First-principles data

Compound & Symmetry & Case & Method & Result \\
\hline
Zn4MnN4F & No. 82 & transition: Curie & r²SCAN linear response & Curie-Weiss temperature by linear response 50 K \\
Hf2O(BO3)2 & No. 71 & - & PBE & net magnetic moment 0.00 μB/atom \\
Ba2YNiO6 & No. 225 & - & r²SCAN+U & volume 13.8 Å³/atom \\
Ta3Ru2Si3 & Cmcm & - & PBE & formation energy -0.58 eV/atom \\
MgBe3H8 & No. 81 & - & r2SCAN & formation energy -0.10 eV/atom \\
Sr2GeTcO6 & No. 65 & - & r²SCAN+rVV10 & formation energy -2.49 eV/atom \\
YZrN & No. 160 & no spin & rev-vdW-DF2 & volume 18.1 Å³/atom \\
Li2MgGeO4 & No. 31 & - & r2SCAN & shear modulus 47 GPa; Young's modulus 120 GPa \\